## Ba3Ni2O6 (I4/mmm)
PBEsol+DMFT results
largest screened d-shell local moment in the paramagnetic phase: 0.921 Bohr magnetons
instantaneous d-shell moment (maximum over sites): 1.475 Bohr magnetons
quasiparticle mass enhancement 1/Z: 2.727

## Rh6PtCu (C2/m), on the lattice of Rh6NiCu
HSE06 results
calculated band-gap energy: 0.00 eV

## orthorhombic molybdenum trisulfide (Pnma)
rev-vdW-DF2 results
average volume per atom: 23.8 Å³/atom

## monoclinic Ca2NiI (P2_1/m)
PBEsol+DMFT results
largest screened d-shell local moment in the paramagnetic phase: 0.000 Bohr magnetons
instantaneous d-shell moment (maximum over sites): 0.470 Bohr magnetons
quasiparticle mass enhancement 1/Z: 1.001